Relaxed structures from a DFT study of Ba on Al's site in InAlP2 (P-4m2)

They can include metastable forms and reference structures, such as a clean host or a free molecule. Learned potentials proposed many of the starting structures, and made any amorphous part.

A periodic cell (Al23BaIn24P48, charge -1), relaxed in r2SCAN:
96
Lattice="0 8.0328 11.3876 8.0328 -12.0491 0 8.0328 12.0491 0" pbc="T T T"
In 3.999 -4.04 0.009
In 8.015 -4.024 -0.001
In 16.021 -0.056 -0.001
In 8.026 -0.023 0.007
In 12.043 -0.022 0.004
In 8.03 8.003 0.008
P 7.707 -10.037 1.345
P 4.375 2.023 1.298
P 8.106 1.985 1.533
P 11.976 1.985 1.535
P 8.021 5.975 1.537
P 12.041 5.979 1.534
P 8.022 -6.014 1.551
P 3.974 -2.043 1.59
P 8.016 -2.021 1.56
P 12.048 -2.02 1.558
P 4.009 6.035 1.554
P 8.046 9.996 1.587
Al 6.01 -6.047 2.842
Al 10.03 -1.976 2.848
Al 10.038 1.948 2.85
Al 6.116 1.998 2.792
Al 13.96 1.998 2.801
Al 10.03 5.858 2.826
Al 6.019 6.002 2.847
Al 10.031 -5.897 2.86
Al 6.003 -2.032 2.86
Al 10.024 9.781 2.93
Al 6.02 10.014 2.865
Ba 2.05 1.621 3.086
P 6.008 -0.01 4.137
P 14.053 -0.012 4.142
P 6.022 3.991 4.132
P 14.04 3.995 4.135
P 6.011 -4.041 4.153
P 10.033 -3.927 4.162
P 10.034 -0.016 4.175
P 10.036 3.909 4.151
P 10.035 7.776 4.16
P 6.026 8.007 4.158
P 2.007 4.335 4.255
P 10.029 11.196 4.722
In 8.026 -7.969 5.684
In 8.024 -4.032 5.708
In 8.011 -0.027 5.708
In 12.053 -0.027 5.713
In 8.023 3.985 5.68
In 12.044 3.984 5.686
In 4.013 4.083 5.696
In 4.011 8.019 5.709
In 8.039 8 5.715
In 12.03 7.999 5.712
In 4.098 -0.12 5.823
In 7.931 11.936 5.823
P 3.987 2.016 7.191
P 8.017 1.99 7.242
P 12.043 1.99 7.247
P 8.035 5.969 7.241
P 12.032 5.97 7.243
P 8.045 14.07 7.192
P 8.001 -6.018 7.287
P 8.028 -2.033 7.269
P 4.029 6.036 7.293
P 4.004 10.018 7.273
P 7.956 9.936 7.358
P 12.11 9.934 7.357
Al 5.983 2.002 8.502
Al 10.027 1.987 8.541
Al 6.043 5.979 8.54
Al 10.032 5.985 8.543
Al 14.022 5.981 8.544
Al 10.031 14.037 8.517
Al 6.047 14.052 8.498
Al 6.06 -2.075 8.618
Al 10.031 -2.028 8.566
Al 1.995 6.017 8.557
Al 5.973 9.969 8.617
Al 10.031 9.998 8.556
P 5.996 0.01 9.783
P 10.033 -0.007 9.843
P 1.999 3.993 9.831
P 6.007 3.981 9.838
P 10.033 3.99 9.845
P 14.059 3.981 9.834
P 6.033 7.939 9.848
P 14.039 7.945 9.847
P 10.034 7.985 9.845
P 10.032 12.03 9.815
P 6.046 12.06 9.773
P 1.997 8.011 9.868
In 4.054 12.102 11.336
In 7.986 0.034 11.354
In 12.052 4.01 11.386
In 4.047 7.971 11.374
In 8.016 12.014 11.36
In 12.05 12.016 11.361

A periodic cell (Al23BaIn24P48, charge +1, atomic moments summing to 1 μB), relaxed in r2SCAN:
96
Lattice="0 8.0328 11.3876 8.0328 -12.0491 0 8.0328 12.0491 0" pbc="T T T"
In 7.981 -8.052 0.012
In 8.039 -4.009 0.004
In 12.045 -4.009 0.004
In 8.063 0.005 0.005
In 12.05 0.01 0.007
In 16.041 0.021 0.048
In 8.035 8.042 0.004
P 4.747 1.98 1.021
P 7.937 -10.031 1.535
P 8.187 2.031 1.52
P 12.05 2.022 1.54
P 8.033 -6.014 1.556
P 4.021 -2.033 1.563
P 8.038 -1.995 1.55
P 12.059 -2.001 1.556
P 3.998 6.006 1.566
P 8.024 6.026 1.552
P 12.057 6.019 1.55
P 8.039 10.031 1.564
Al 10.018 -5.779 2.839
Al 6.035 -1.998 2.847
Al 10.046 -1.906 2.835
Al 6.252 1.991 2.842
Al 14.038 2.006 2.819
Al 10.042 5.999 2.835
Al 6.024 -6.005 2.856
Al 10.114 2.032 2.87
Ba 2.537 2.447 2.95
Al 6.021 6.03 2.851
Al 6.032 10.045 2.856
Al 10.038 9.96 2.873
P 6.035 -4.001 4.149
P 6.023 0.013 4.139
P 14.053 0.005 4.144
P 5.991 4.001 4.129
P 14.031 4.023 4.131
P 10.053 7.964 4.147
P 10.046 -3.848 4.184
P 10.052 0.049 4.169
P 10.041 4.022 4.15
P 6.022 8.03 4.15
P 10.035 11.845 4.216
P 1.986 4.795 4.665
In 8.022 -3.982 5.716
In 4.003 -0.058 5.705
In 8.031 0.006 5.701
In 12.067 0.014 5.707
In 8.032 4.006 5.685
In 12.039 4.029 5.705
In 8.047 8.029 5.687
In 12.057 8.035 5.696
In 4.033 8.078 5.713
In 8.031 12.013 5.685
In 15.923 4.08 5.788
In 4.127 4.133 5.865
P 4.019 2.007 7.218
P 8.029 2.014 7.241
P 12.053 2.022 7.249
P 8.056 6.013 7.226
P 8.05 14.059 7.212
P 7.998 -5.951 7.319
P 8.034 -1.983 7.266
P 12.055 6.032 7.252
P 8.037 10.021 7.255
P 12.077 10.018 7.274
P 4.026 10.068 7.273
P 4.058 6.142 7.356
Al 10.045 -1.994 8.549
Al 6.024 2.02 8.531
Al 10.036 2.021 8.536
Al 10.051 6.022 8.537
Al 6.041 10.043 8.534
Al 10.049 10.04 8.537
Al 6.047 14.109 8.501
Al 10.048 14.079 8.525
Al 6.036 -2.003 8.569
Al 1.994 6.042 8.578
Al 6.097 6.018 8.558
Al 14.023 6.05 8.588
P 6.014 0.027 9.818
P 10.009 0.014 9.842
P 2.013 4.018 9.837
P 6.033 4.013 9.84
P 10.042 4.018 9.839
P 14.057 4.026 9.848
P 6.098 8.02 9.804
P 10.05 8.03 9.828
P 6.114 12.099 9.759
P 10.063 12.064 9.806
P 14.056 8.044 9.86
P 1.976 8.054 9.854
In 4.074 12.171 11.227
In 4.041 7.873 11.271
In 4.024 4.003 11.386
In 8.074 12.079 11.371
In 12.056 12.057 11.378

A periodic cell (Al23BaIn24P48, atomic moments summing to 0.5 μB), relaxed in r2SCAN:
96
Lattice="0 8.0328 11.3876 8.0328 -12.0491 0 8.0328 12.0491 0" pbc="T T T"
In 7.98 -8.047 0.012
In 4.023 -4.025 0.001
In 8.037 -4.005 0.014
In 12.039 -4.018 0.015
In 8.043 0.027 0.008
In 12.04 0.015 0.013
In 16.042 0.026 0.047
In 8.033 8.048 0.011
P 4.67 1.959 1.068
P 7.933 -10.027 1.525
P 8.032 -1.981 1.548
P 8.188 2.039 1.539
P 12.05 2.026 1.546
P 8.035 -6.012 1.566
P 4.019 -2.03 1.559
P 12.056 -1.999 1.557
P 3.985 5.996 1.571
P 8.018 6.027 1.554
P 12.053 6.02 1.551
P 8.042 10.04 1.569
Al 6.031 -1.996 2.849
Al 10.042 -1.886 2.837
Al 6.216 1.986 2.81
Al 14.043 2.007 2.815
Al 10.037 6.01 2.84
Al 6.021 -6.004 2.859
Al 10.014 -5.773 2.874
Al 10.114 2.042 2.872
Ba 2.522 2.556 2.929
Al 6.01 6.027 2.854
Al 6.031 10.047 2.856
Al 10.045 9.988 2.884
P 6.027 0.013 4.139
P 14.059 0.007 4.144
P 5.984 3.995 4.127
P 10.043 4.031 4.149
P 14.027 4.023 4.131
P 10.05 7.979 4.145
P 6.033 -4.001 4.155
P 10.042 -3.819 4.18
P 10.058 0.064 4.174
P 6.017 8.031 4.153
P 10.041 11.908 4.178
P 1.969 4.81 4.693
In 8.026 -3.992 5.724
In 3.991 -0.052 5.689
In 8.03 0.005 5.699
In 12.073 0.016 5.712
In 8.025 4 5.676
In 12.037 4.037 5.708
In 8.045 8.031 5.69
In 12.051 8.042 5.702
In 4.024 8.076 5.718
In 8.055 12.015 5.675
In 15.916 4.091 5.8
In 4.112 4.138 5.861
P 4.016 2.01 7.213
P 8.031 2.013 7.242
P 8.059 6.006 7.217
P 8.05 14.06 7.208
P 7.977 -5.956 7.337
P 8.033 -1.983 7.267
P 12.053 2.029 7.251
P 12.047 6.037 7.257
P 8.034 10.027 7.254
P 12.073 10.03 7.272
P 4.024 10.07 7.278
P 4.061 6.139 7.359
Al 6.019 2.026 8.526
Al 10.037 2.02 8.543
Al 10.043 6.027 8.542
Al 6.041 10.043 8.544
Al 10.046 10.04 8.539
Al 6.053 14.115 8.501
Al 10.046 14.079 8.523
Al 6.031 -1.999 8.57
Al 10.04 -1.99 8.559
Al 1.988 6.045 8.576
Al 6.103 6.021 8.554
Al 14.012 6.065 8.601
P 6.013 0.036 9.816
P 2.009 4.018 9.839
P 6.035 4.016 9.842
P 10.038 4.021 9.843
P 6.091 8.012 9.796
P 10.038 8.034 9.835
P 6.113 12.112 9.754
P 10.058 12.066 9.809
P 10.018 0.019 9.853
P 14.051 4.034 9.856
P 1.977 8.051 9.853
P 14.047 8.055 9.869
In 4.094 12.128 11.245
In 4.043 7.89 11.277
In 8.064 12.072 11.377
In 12.054 12.058 11.379

A periodic cell (Al23BaIn24P48, charge +2, atomic moments summing to 0.5 μB), relaxed in r2SCAN with forces of up to 0.10 eV/Å left:
96
Lattice="0 8.0328 11.3876 8.0328 -12.0491 0 8.0328 12.0491 0" pbc="T T T"
In 16.013 0.018 0.035
P 5.144 2.012 1.018
P 7.352 2.028 1.117
P 7.858 -10.029 1.514
P 8.003 -6.012 1.526
P 8.016 -1.985 1.523
P 12.043 -2.016 1.531
P 11.988 2.017 1.467
P 3.996 5.989 1.544
P 8.003 6.027 1.516
P 12.041 6.045 1.521
P 8.019 10.037 1.549
P 4.006 -1.985 1.555
Ba 2.594 2.393 2.629
Al 6.002 -5.993 2.836
Al 9.999 -5.805 2.8
Al 6.017 -1.999 2.831
Al 10.03 -1.937 2.79
Al 13.982 2.014 2.81
Al 6.009 6.034 2.831
Al 10.024 6.023 2.78
Al 6.015 10.046 2.834
Al 10.015 9.993 2.866
Al 6.176 1.989 3.143
Al 10.366 2.012 3.101
P 6.017 -3.995 4.133
P 10.02 -3.871 4.147
P 14.015 0.01 4.116
P 9.958 4.036 4.112
P 13.984 4.035 4.107
P 6.014 8.027 4.124
P 10.039 7.971 4.106
P 6.002 -0.053 4.233
P 9.98 0.006 4.166
P 5.982 4.057 4.21
P 10.02 11.915 4.164
P 1.943 4.65 4.524
In 8.018 12.043 5.639
In 8.008 -3.99 5.697
In 3.924 -0.07 5.729
In 12.052 0.005 5.697
In 8.021 3.991 5.746
In 11.995 4.054 5.675
In 15.897 4.081 5.743
In 8.04 8.03 5.652
In 12.03 8.042 5.667
In 4.013 8.059 5.667
In 8.007 -0.018 5.779
In 4.022 4.065 5.83
P 3.985 1.988 7.229
P 11.995 2.039 7.196
P 8.053 6.021 7.202
P 12.022 6.041 7.221
P 3.987 10.049 7.227
P 8.031 10.035 7.196
P 8.039 14.081 7.168
P 7.987 -5.957 7.297
P 8.033 -2.023 7.288
P 8.018 1.996 7.283
P 3.982 6.104 7.284
P 12.048 10 7.272
Al 6.029 10.04 8.441
Al 6.014 14.156 8.402
Al 5.986 2.009 8.536
Al 6.046 5.965 8.458
Al 10.034 6.011 8.522
Al 13.997 6.046 8.55
Al 10.016 10.036 8.509
Al 10.012 14.095 8.517
Al 6.009 -2.022 8.556
Al 10.044 -2.009 8.563
Al 10.035 2.001 8.564
Al 1.972 6.056 8.585
P 6.055 7.971 9.646
P 6.078 12.144 9.594
P 5.992 0.01 9.798
P 1.987 4.032 9.834
P 6.002 4.015 9.813
P 10.028 4.015 9.834
P 14.036 4.028 9.808
P 10.044 8.031 9.805
P 14.045 8.029 9.836
P 10.041 12.061 9.782
P 10.037 -0.02 9.886
P 2.003 8.071 9.903
In 4.142 7.909 11.249
In 7.996 7.925 11.241
In 4.175 12.179 11.185
In 7.993 12.191 11.222
In 12.032 12.101 11.346
In 7.953 -0.019 11.381
In 4.002 4.046 11.372
In 8.01 4.022 11.363
In 12.04 4.011 11.367
In 12.038 7.997 11.36
In 8.002 16.097 11.368

A periodic cell (Al23BaIn24P48, charge -1), relaxed in r2SCAN:
96
Lattice="0 8.0328 11.3876 8.0328 -12.0491 0 8.0328 12.0491 0" pbc="T T T"
In 8.05 0.013 0
In 8.012 12.037 0.026
P 4.811 2.016 0.98
P 7.87 -10.033 1.453
P 8.05 -6.003 1.549
P 8.043 -1.994 1.548
P 12.069 -2.001 1.549
P 8.229 2.012 1.539
P 12.074 2.009 1.531
P 8.042 5.998 1.532
P 12.068 6.009 1.533
P 4.007 -2.019 1.57
P 4.022 6.036 1.553
P 8.054 10.01 1.567
Al 6.039 -6.021 2.84
Al 6.033 -2.002 2.845
Al 10.055 -1.933 2.841
Ba 2.491 1.932 2.833
Al 6.233 2.011 2.777
Al 14.046 2.007 2.818
Al 10.054 5.931 2.821
Al 6.038 6.014 2.838
Al 10.048 -5.863 2.871
Al 10.147 1.993 2.856
Al 10.038 9.869 2.902
Al 6.04 10.032 2.856
P 6.039 -4.013 4.142
P 6.019 0.019 4.122
P 14.062 -0.003 4.144
P 6.021 3.996 4.119
P 10.075 3.97 4.138
P 14.064 4.019 4.13
P 10.057 7.87 4.147
P 6.038 8.019 4.149
P 10.06 -3.88 4.154
P 10.065 0.023 4.171
P 2.01 4.422 4.325
P 10.019 11.573 4.428
In 8.023 -7.951 5.7
In 8.051 -4.008 5.699
In 8.029 -0.002 5.689
In 12.074 -0.008 5.716
In 8.051 3.987 5.65
In 12.071 4.018 5.69
In 4.035 4.106 5.73
In 4.031 8.042 5.707
In 8.055 8.02 5.697
In 12.061 8.016 5.695
In 4.049 -0.09 5.761
In 7.985 11.988 5.764
P 4.019 2.019 7.193
P 8.043 2.007 7.231
P 12.066 2.016 7.242
P 8.088 5.977 7.2
P 12.069 6.008 7.246
P 8.076 14.093 7.18
P 8.023 -5.985 7.291
P 8.052 -2.002 7.252
P 4.066 6.069 7.303
P 4.031 10.04 7.274
P 8.016 9.983 7.305
P 12.104 9.976 7.306
Al 6.018 2.01 8.502
Al 10.05 2.007 8.535
Al 6.106 5.983 8.505
Al 10.064 6.008 8.534
Al 10.057 10.022 8.548
Al 6.085 14.102 8.473
Al 10.058 14.063 8.511
Al 6.066 -2.033 8.577
Al 10.053 -2.005 8.559
Al 2.019 6.037 8.555
Al 14.055 6.033 8.558
Al 6.027 10.01 8.582
P 6.1 12.114 9.728
P 6.025 0.019 9.792
P 10.037 0.011 9.845
P 2.026 4.013 9.828
P 6.037 3.997 9.822
P 10.055 4.009 9.839
P 14.076 4.018 9.829
P 6.104 7.947 9.777
P 10.059 8.01 9.834
P 14.067 8.01 9.848
P 10.063 12.053 9.807
P 2.007 8.037 9.86
In 4.095 7.932 11.288
In 4.096 12.153 11.273
In 7.997 0.012 11.382
In 4.032 4.013 11.384
In 8.039 4.025 11.384
In 12.07 4.023 11.385
In 12.067 8.034 11.386
In 8.041 12.031 11.357
In 12.071 12.044 11.362
In 8.047 16.054 11.385

A periodic cell (Al23BaIn24P48, charge -1), relaxed in r2SCAN:
96
Lattice="0 8.0328 11.3876 8.0328 -12.0491 0 8.0328 12.0491 0" pbc="T T T"
In 4.041 -0.012 0.006
P 7.354 -10.032 1.056
P 4.218 2.03 1.411
P 8.035 -6.003 1.548
P 8.018 -1.99 1.544
P 12.041 -1.987 1.537
P 8.025 2.017 1.523
P 11.882 2.02 1.531
P 8.017 6.013 1.528
P 12.044 6.011 1.526
P 4.006 6.054 1.544
P 3.993 -2.029 1.559
P 8.036 10.026 1.558
Al 6.014 -6.026 2.833
Al 6.007 -2.009 2.847
Al 10.029 -1.916 2.837
Al 6.048 2.015 2.805
Al 9.955 2.006 2.841
Al 13.874 2.015 2.775
Al 10.029 5.936 2.818
Al 6.014 6.036 2.84
Al 6.013 10.05 2.838
Al 10.042 -5.837 2.868
Ba 1.621 1.988 2.911
Al 10.034 9.863 2.889
P 6.016 -4.021 4.142
P 6.019 0.004 4.135
P 14.059 0.019 4.12
P 6.026 4.024 4.126
P 10.019 3.976 4.135
P 14.062 4.006 4.116
P 10.035 7.871 4.148
P 6.021 8.044 4.141
P 10.038 -3.857 4.155
P 10.023 0.042 4.164
P 2.029 4.499 4.374
P 10.05 11.554 4.425
In 12.04 4 5.65
In 8.014 -7.929 5.725
In 8.028 -4.004 5.701
In 4.058 -0.062 5.749
In 8.01 -0.004 5.706
In 12.053 0.003 5.687
In 8.021 4.026 5.682
In 4.056 4.114 5.72
In 4.011 8.046 5.7
In 8.03 8.024 5.695
In 12.036 8.029 5.695
In 7.992 11.962 5.756
P 3.976 2.042 7.171
P 8.018 2.021 7.231
P 12.04 2.017 7.225
P 8.02 6.014 7.239
P 12.002 5.988 7.198
P 8.036 14.079 7.18
P 7.982 -5.973 7.302
P 8.018 -2.006 7.266
P 4.038 6.081 7.302
P 7.981 9.983 7.306
P 12.073 9.994 7.299
P 4.002 10.053 7.252
Al 10.029 2.015 8.528
Al 5.967 2.051 8.467
Al 1.996 6.043 8.548
Al 10.021 6.018 8.525
Al 13.976 6.002 8.51
Al 10.028 10.032 8.54
Al 6.034 14.074 8.487
Al 10.024 14.068 8.501
Al 6.026 -2.031 8.583
Al 10.027 -1.998 8.553
Al 6.037 6.041 8.556
Al 5.985 10.022 8.574
P 5.961 0.069 9.734
P 10.044 0.019 9.835
P 1.996 4.018 9.819
P 6.016 4.019 9.819
P 10.034 4.02 9.827
P 14.047 4.01 9.814
P 6.026 8.013 9.843
P 10.028 8.02 9.826
P 13.984 7.964 9.784
P 6.037 12.086 9.775
P 10.026 12.061 9.804
P 2.009 8.041 9.853
In 7.96 0.098 11.281
In 15.994 7.943 11.297
In 4.008 4.015 11.373
In 8.021 4.033 11.378
In 12.046 4.031 11.376
In 8.022 8.044 11.38
In 12.034 8.054 11.381
In 8.016 12.049 11.356
In 12.045 12.042 11.354
In 4.06 12.083 11.359
In 8.019 16.061 11.374

A periodic cell (Al11BaIn12P24, charge -1), relaxed in r2SCAN with forces of up to 0.13 eV/Å left:
48
Lattice="-4.0164 -8.0328 -5.6938 4.0164 -8.0328 5.6938 -8.0328 4.0164 5.6938" pbc="T T T"
Al -6.136 -6.04 -2.947
P -5.978 -4.057 -1.657
P -2.055 -12.145 -1.643
P -6.006 -7.998 -1.56
P -1.982 -3.765 -1.378
P -2.003 -8.62 -1.129
In -0.08 -12.005 -0.093
In -7.951 -4.036 -0.114
In -4.002 -12.041 -0.018
In -8.019 -7.999 -0.013
In -4.038 -3.934 0.005
In -4.072 -8.056 0.087
P -7.443 -1.965 1.153
P -0.384 -14.043 1.271
P -8.015 -5.98 1.543
P -4.007 -5.978 1.532
P 0.021 -5.993 1.472
P -4.077 -10.081 1.603
P 0.026 -10.103 1.57
P -3.868 -1.947 1.568
P 0.091 -1.92 1.57
Al -2.014 -10.039 2.809
Al -6.004 -5.998 2.83
Al -1.962 -5.977 2.769
Ba -9.9 -2.298 2.759
Al -5.859 -1.958 2.808
Al -1.898 -1.972 2.847
Al -6.062 -10.059 2.872
Al 1.989 -10.038 2.859
Al -10.004 -6.124 2.869
P -1.973 -7.975 4.018
P 1.942 -8.03 4.049
P -6.039 -8.016 4.119
P -6.01 -3.978 4.108
P -1.982 -3.996 4.104
P -6.013 0.027 4.132
P -6.057 -12.054 4.157
In -3.958 -7.95 5.58
In 3.91 -8.041 5.601
In -0.025 -8.019 5.659
In -3.993 -3.999 5.658
In -7.99 0.1 5.725
In -7.951 -4.071 5.758
P -4.063 -6.006 7.213
P -0.129 -6.016 7.216
P -4.015 -1.997 7.217
Al -2.081 -6.011 8.523
Al -6.039 -2.05 8.477

A periodic cell (Al23BaIn24P48, charge -1), relaxed in r2SCAN:
96
Lattice="0 8.0328 11.3876 8.0328 -12.0491 0 8.0328 12.0491 0" pbc="T T T"
In 4.011 -4.02 0.002
In 8.031 0.003 0.002
In 12.042 0 -0.001
In 8.032 8.024 0
P 4.526 2.033 1.181
P 7.687 -10.024 1.327
P 8.028 -6.005 1.548
P 8.138 2.009 1.534
P 11.986 2.007 1.533
P 4.01 6.047 1.549
P 8.024 5.998 1.53
P 12.047 6.002 1.53
P 3.988 -2.021 1.577
P 8.021 -1.999 1.552
P 12.05 -2.001 1.551
P 8.042 10.018 1.573
Al 6.015 -6.026 2.838
Al 10.035 -1.95 2.842
Al 6.15 2.017 2.79
Al 13.965 2.012 2.804
Al 10.033 5.902 2.818
Al 6.022 6.019 2.839
Al 10.034 -5.885 2.86
Al 6.012 -2.008 2.853
Ba 2.144 1.759 2.897
Al 10.06 1.978 2.852
Al 10.025 9.835 2.909
Al 6.022 10.035 2.856
P 6.017 -4.019 4.146
P 10.038 -3.903 4.149
P 6.012 0.013 4.131
P 14.049 0.003 4.138
P 10.043 3.949 4.143
P 6.019 4.008 4.125
P 14.05 4.014 4.127
P 10.034 7.833 4.144
P 6.022 8.024 4.149
P 10.039 0.008 4.169
P 2.01 4.371 4.283
P 10.022 11.405 4.566
In 8.024 -7.951 5.688
In 8.032 -4.012 5.697
In 8.014 -0.007 5.699
In 12.054 -0.01 5.709
In 8.029 4 5.668
In 12.05 4.006 5.679
In 4.021 4.1 5.707
In 4.01 8.037 5.703
In 8.037 8.018 5.698
In 12.034 8.018 5.695
In 4.072 -0.086 5.786
In 7.952 11.973 5.787
P 3.993 2.03 7.19
P 8.023 2.009 7.235
P 12.049 2.011 7.24
P 8.05 5.988 7.221
P 12.037 5.997 7.232
P 8.05 14.09 7.183
P 8.004 -5.992 7.285
P 8.03 -2.012 7.258
P 4.04 6.061 7.293
P 4.004 10.036 7.266
P 7.979 9.969 7.323
P 12.092 9.967 7.321
Al 5.99 2.021 8.495
Al 10.033 2.007 8.534
Al 6.064 5.994 8.524
Al 10.039 6.005 8.534
Al 14.023 6.009 8.538
Al 10.034 10.02 8.547
Al 6.056 14.085 8.486
Al 10.034 14.062 8.512
Al 6.047 -2.048 8.585
Al 10.031 -2.007 8.559
Al 2.001 6.037 8.552
Al 5.99 10 8.586
P 6.062 12.09 9.747
P 5.99 0.026 9.768
P 10.029 0.012 9.84
P 2.006 4.014 9.828
P 6.015 4.001 9.829
P 10.037 4.008 9.839
P 14.059 4.008 9.83
P 6.061 7.96 9.809
P 10.036 8.007 9.834
P 14.03 7.979 9.83
P 10.037 12.052 9.806
P 1.999 8.034 9.862
In 7.972 0.049 11.34
In 4.07 7.965 11.331
In 4.068 12.136 11.304
In 8.021 4.025 11.385
In 12.053 4.027 11.384
In 16.012 7.993 11.372
In 8.019 12.034 11.355
In 12.05 12.037 11.357

A periodic cell (Al23BaIn24P48, atomic moments summing to 0.5 μB), relaxed in r2SCAN:
96
Lattice="0 8.0328 11.3876 8.0328 -12.0491 0 8.0328 12.0491 0" pbc="T T T"
In 8.011 -8.022 0.007
In 4.022 -4.028 0.009
In 8.027 -4.006 0.012
In 12.06 -3.995 0.007
In 4.022 0.006 0.045
In 8.035 0.017 0.036
In 12.05 0.017 0.035
In 4.039 4.033 0.002
In 8.032 8.025 0.011
In 8.023 12.056 0.048
P 7.882 -10.021 1.485
P 4.167 2.034 1.479
P 8.033 -6.006 1.565
P 4.013 -2.032 1.569
P 8.027 -1.997 1.566
P 12.056 -1.993 1.57
P 8.081 2.028 1.566
P 11.996 2.027 1.564
P 8.027 6.011 1.556
P 12.054 6.011 1.559
P 4.021 6.054 1.554
P 8.041 10.021 1.576
Al 10.046 -5.797 2.822
Al 6.066 2.021 2.805
Al 14.01 2.017 2.801
Al 10.037 5.929 2.842
Al 10.044 9.813 2.844
Al 6.025 -6.01 2.861
Al 6.02 -2.012 2.866
Al 10.039 -1.913 2.851
Al 10.039 2.015 2.874
Al 6.02 6.038 2.86
Al 6.029 10.036 2.869
Ba 2.008 2.002 3.577
P 6.031 0.01 4.144
P 14.053 0.009 4.144
P 6.03 4.024 4.147
P 14.052 4.021 4.141
P 6.027 -4.012 4.169
P 10.041 -3.855 4.172
P 10.043 0.041 4.179
P 10.042 3.982 4.178
P 10.044 7.863 4.175
P 6.024 8.035 4.172
P 2.012 4.734 4.561
P 10.043 11.328 4.59
In 8.037 -3.984 5.72
In 8.029 0.005 5.718
In 12.054 0.006 5.72
In 8.031 4.016 5.713
In 12.054 4.017 5.711
In 8.035 8.005 5.719
In 12.052 8.005 5.718
In 4.014 8.067 5.721
In 4.133 -0.116 5.816
In 4.125 4.156 5.808
In 15.96 4.153 5.798
In 7.919 11.927 5.817
P 3.994 2.023 7.202
P 8.051 14.07 7.194
P 8.036 -1.992 7.281
P 8.031 2.013 7.26
P 12.055 2.016 7.261
P 8.039 6.009 7.274
P 12.041 6.007 7.274
P 12.09 9.954 7.35
P 4.009 10.058 7.285
P 7.999 -5.936 7.351
P 4.055 6.122 7.358
P 7.99 9.951 7.356
Al 6.01 2.017 8.527
Al 6.04 14.072 8.53
Al 10.036 14.064 8.537
Al 6.06 -2.028 8.614
Al 10.037 -1.995 8.584
Al 10.041 2.009 8.562
Al 6.065 6.044 8.603
Al 10.039 6.021 8.57
Al 14.017 6.049 8.598
Al 2.007 6.054 8.601
Al 5.984 10.019 8.617
Al 10.04 10.026 8.587
P 6.014 0.027 9.823
P 2.011 4.013 9.842
P 6.021 4.008 9.843
P 14.065 4.018 9.842
P 6.039 12.079 9.821
P 10.042 12.06 9.833
P 10.042 0.017 9.866
P 10.042 4.016 9.858
P 6.029 8.017 9.895
P 10.042 8.021 9.875
P 14.052 8.022 9.891
P 2.006 8.052 9.892
In 8.027 12.05 11.385
In 12.057 12.052 11.385

A periodic cell (Al11BaIn12P24, charge -1), relaxed in r2SCAN with forces of up to 0.11 eV/Å left:
48
Lattice="-4.0164 -8.0328 -5.6938 4.0164 -8.0328 5.6938 -8.0328 4.0164 5.6938" pbc="T T T"
Al -6.15 -6.074 -2.944
Ba -2.011 -5.531 -2.767
P -2.062 -12.017 -1.625
P -6.014 -8.031 -1.564
P -5.984 -4.094 -1.628
P -1.971 -8.195 -1.404
P -2.022 -3.161 -0.966
In -0.084 -12.082 -0.091
In -7.991 -4.092 -0.083
In -4.01 -8.087 0.013
In -4.124 -3.941 0.111
In 0.065 -3.929 0.115
P -0.377 -14.122 1.287
P -7.649 -2.068 1.296
P -8.004 -6.042 1.537
P -4.006 -6.042 1.537
P 0.003 -6.031 1.491
P -4.043 -10.088 1.572
P 0.007 -10.137 1.553
P -3.97 -1.945 1.649
P 0.097 -1.928 1.629
Al -2.008 -10.086 2.825
Al -6.006 -6.045 2.839
Al -1.978 -6.02 2.801
Al -1.937 -2.006 2.849
Al -6.044 -10.075 2.853
Al 1.964 -9.885 2.851
Al -9.979 -5.984 2.888
Al -5.954 -1.996 2.856
P 1.956 -7.882 4.033
P -6.055 -12.08 4.137
P -6.029 -8.06 4.135
P -1.96 -8.034 4.054
P -6.015 -4.035 4.134
P -1.999 -4.034 4.12
P -6.064 0.006 4.152
In -3.944 -8.064 5.605
In 3.923 -8.114 5.602
In 0.019 -8.07 5.667
In -7.995 -4.097 5.729
In -4.013 -4.054 5.678
In -0.002 -4.052 5.686
In -4.011 -0.01 5.667
P -4.085 -6.081 7.221
P -0.146 -6.061 7.216
P -4.01 -2.023 7.21
Al -2.1 -6.041 8.529
Al -6.034 -1.918 8.471

A periodic cell (Al11BaIn12P24, charge +2, net moment 1 μB), relaxed in HSE06:
48
Lattice="-4.0164 -8.0328 -5.6938 4.0164 -8.0328 5.6938 -8.0328 4.0164 5.6938" pbc="T T T"
Al -6.135 -6.152 -3.011
Al -1.944 -10.036 -2.733
P -6.074 -4.161 -1.753
P -2.063 -12.07 -1.55
P -2.018 -8.082 -1.504
P -6.119 -8.044 -1.531
P -2.073 -3.3 -0.956
In -7.952 -4.183 -0.096
In -4.249 -4.175 -0.064
In -0.011 -16.044 0.017
In -0.09 -12.147 -0.001
In -4.018 -8.092 -0.02
In -8.043 -8.093 0.115
In -0.077 -8.149 0.05
In 0.078 -3.985 0.221
P -7.048 -2.054 1.085
P -4.844 -2.025 1.144
P -0.132 -14.112 1.529
P -4.081 -10.095 1.524
P -4.065 -6.078 1.523
P 0.008 -6.088 1.537
P -0.021 -10.148 1.566
P -8.015 -6.05 1.6
P 0.087 -1.933 1.636
Al -2.024 -5.992 2.725
Ba -9.51 -1.447 2.736
Al -2.061 -10.109 2.769
Al 1.93 -9.891 2.847
Al -6.019 -10.105 2.89
Al -6.019 -6.106 2.886
Al 1.986 -6.01 2.866
Al -5.933 -2.096 3.202
Al -1.629 -2.04 3.186
P -2.018 -8.007 3.917
P -6.032 -12.106 4.19
P -6.052 -8.115 4.202
P 1.999 -7.981 4.182
P -2.094 -4.085 4.158
P -6.036 -4.153 4.272
P -6.061 -0.012 4.257
In -3.908 -7.967 5.515
In -0.112 -7.975 5.536
In -0.033 -4.078 5.705
In -4.039 -4.091 5.81
P -0.153 -6.111 7.2
P -4.077 -6.159 7.306
P -4.02 -2.076 7.312
Al -2.068 -6.078 8.581
